DFT results

Task: estimate the r2SCAN+U+rVV10 result for CrMoF7 (C2/c, #15).
Answer: calculated minimum vertical gap between the valence and conduction bands 1.77 eV

Q: What does r2SCAN+rVV10 give for indium(II) selenide (InSe) (I41/a, #88)?
A: The calculated minimum vertical gap between the valence and conduction bands is 0.26 eV.
When InSe (rhombohedral, R3m) is measured, the smallest direct gap is 1.35 eV.